DFT results

Calculations on Sr3IrC3P2N (space group Pm) with rVV10 (remark: doubtful: it includes the strain energy of another functional's geometry) yield a heat of formation of -0.45 eV per atom. With PET-OMat-S (machine-learned potential), we obtain for Nb8Ru (space group I4/mmm, #139) a heat of formation of -0.11 eV per atom.